{"formula": "Ti4CuAu3", "sg": "P4/nmm", "xc": "r²SCAN", "magnetic moment [μB/atom]": 0.00}